Simulation summary

A (11-20) film of LaScP2 (about 12 Å thick (on the ordered crystal's own axes)) was studied in vdW-DF3-opt1, where its N(E) within ~0.2 eV of E$_F$ equals 0.272 states/eV per atom.

Oxygen-site carbon (next to 3 Al and 1 Ti) in beta-Al$_2$TiO$_5$ (1 in 30) was studied in HSE06, where its calculated largest gap near E$_F$ equals 2.868 eV, its calculated E$_{LUMO}$ − E$_{HOMO}$ equals 2.868 eV, its cell spin magnetic moment equals 2 μ_B and its max. atomic spin moment m$_s$ equals 1.014 μ_B.

A nanosheet of As$_2$S$_2$Se (space group P2$_1$/c, No. 14) (2 layers) was studied in r²SCAN+D3(BJ), where its energy of cleavage equals 0.35 J/m^2.

Within HISS, Sn substituting for Zr in c-Zr3N4 (space group I-43d) (1 in 12) is found to have a calculated largest gap near E$_F$ of 2.402 eV and a calculated E$_{LUMO}$ − E$_{HOMO}$ of 2.402 eV. Measurements on undoped Zr3N4 (cubic Th3P4 type, I-43d) find a band gap of 1.6 eV (direct; spectroscopy combined with theory, soft X-ray spectroscopy).

La$_6$PSb$_5$ (space group C2/m, No. 12) was studied in HSE06, where its N(E) within ~0.4 eV of E$_F$ equals 0.095 states/eV per atom.

Within r²SCAN+SOC, the (100) surface of ZrAgAl (space group I4mm) (10.6 Å film) is found to have a surface energy γ of 1.82 J/m^2.

the Sc$_2$MnFeCGe$_2$(010) surface (space group Cm, No. 8) (7.3 Å film) was studied in BLYP, where its N(E) within ~0.2 eV of E$_F$ equals 0.759 states/eV per atom, its spin polarization P close to the Fermi level equals -3.63 % and its max. atomic spin moment m$_s$ equals 2.332 μ_B.

HfPt$_8$ (space group I4/mmm, No. 139) was studied in HSE06 (remark: doubtful: it includes the strain energy of another functional's geometry), where its formation enthalpy equals -0.62 eV/atom.

Within r2SCAN, a thin (100)-oriented layer of CaAu$_2$Si$_2$ (about 11 Å thick, with Cu for the outermost Au) is found to have a workfunction of 4.14 eV.

Within MS0, the (100) surface of La2Ir2Ni (space group Immm) (4.3 Å film) is found to have a workfunction of 2.56 eV.

the Ta$_3$Mo$_5$(100) surface (space group I4mm, No. 107) (11.2 Å film) was studied in EAM (force field), where its surface energy γ equals 2.14 J/m^2.

Within r²SCAN+SOC, a neutral copper-on-iridium antisite in MgSc$_4$Ir$_2$Cu (space group R-3m, No. 166) (32-atom cell, from the pure elements) (remark: doubtful: it includes the strain energy of another functional's geometry) is found to have a defect formation energy of 1.95 eV.